Computed values

| crystal | space group | method | atomic volume [Å³ per atom] |
|---|---|---|---|
| ScYAl<sub>2</sub>N<sub>4</sub> | P2/m, #10 | PBEsol | 10.5 |